CdBr₂ (R-3m), sheet, 1 layer by HSE06+D3 => nearest-neighbor distance averaged over all atoms 2.795 angstrom, geometric thickness (center to center of the outermost atoms) 3.123 angstrom, cell parameter a 4.015 angstrom
PtCu₂Al₂ (P3m1) by MACE-MPA-0 (machine-learned potential) (remark: without LO-TO splitting) => highest optical phonon frequency at Γ 341 cm⁻¹
BaSi₂, (010) film, about 8 Å thick, with Sr for the outermost Ba by DFT-r2SCAN => average DOS within approximately ±0.2 eV of the Fermi level 0.504 states/eV per atom
Co3Pd2Ni3 (R3m) by DFT-r2SCAN => computed band-gap energy 0.00 eV
Y₇Pd₂S₂ (Imm2) by TM (remark: doubtful: it includes the strain energy of another functional's geometry) => formation energy -1.03 eV atom⁻¹
(110)-oriented Ta₅Ru₃ surface (P4/mmm), 4.5 Å film by DFT-r2SCAN (remark: doubtful) => average DOS within approximately ±0.2 eV of the Fermi level 1.134 states/eV per atom
Ba2Au3 (R-3m), (11-20) surface, 11.9 Å film by DFT-r2SCAN => nearest-neighbor distance averaged over all atoms 3.087 angstrom, extent of the slab's atomic coordinates along the surface normal 9.653 angstrom, shortest interatomic contact 2.760 angstrom
CoPdNi₃ (R3m) by DFT-r2SCAN => mean atomic volume 11.6 Å^3/atom
CoSi₄ (P3₁21), point defect Ge_{Si} (site 2 of 3), 1 in 24 by DFT-r2SCAN => average DOS within approximately ±0.4 eV of the Fermi level 0.210 states/eV per atom
Au4CuInSn6 (P1) by r2SCAN+SOC => average DOS within approximately ±0.4 eV of the Fermi level 0.371 states/eV per atom
Ge2Si5 (C2/m), (100) surface, 15.7 Å film, hydrogen-capped by DFT (LDA) => electron affinity χ 3.95 eV
NiBi (Cmcm), Al substituting for Ni, 1 in 12 by BEEF-vdW => average DOS within approximately ±0.4 eV of the Fermi level 0.631 states/eV per atom
(100)-oriented In₃GaAl₂N₆ surface (C2), 5.0 Å film by MS0 (remark: doubtful: it includes the strain energy of another functional's geometry) => γ_surf 1.87 J m-2
RbCaSb, (100) film, about 11 Å thick, with Ba for the outermost Ca by HSEsol => computed lowest direct bandgap 1.442 eV
(100)-oriented CoAu₃Cu₂Sn₆ surface (C2/m), 19.4 Å film by r2SCAN+rVV10 => vacuum work function 4.79 eV
(11-20)-oriented Cr₂ZnC surface (R-3m), 8.4 Å film by N12 => vacuum work function 3.41 eV